First-principles data

PET-OMAD-S (machine-learned potential) predicts that neutral V_Cu in ZrCuSn (space group P6_3mc) (36-atom supercell, referenced to the pure elements) has a formation energy E_f of 0.6 eV. PBEsol predicts that Cs2ZnSnTe3Se (space group Cm) has an average electron effective mass of 0.42 mₑ. PBEsol+DMFT gives Au_Cu in CoNi2Cu (space group P4/mmm) (on 1 of 8 sublattice sites) a largest long-lived d-shell local moment in the paramagnetic state of 1.127 Bohr magnetons and a max. instantaneous d moment of 1.693 Bohr magnetons. PBEsol gives Ag2HgBr4 (space group I-42m) an average electron effective mass of 0.23 mₑ.